First-principles data

compound & system & functional & electron affinity (EA) [eV] \\
\hline
tetragonal bismuth oxybromide & sheet, 3 ML & r²SCAN & 4.81 \\
Zr$_{3}$S$_{4}$Se$_{2}$ & sheet & LDA & 5.49 \\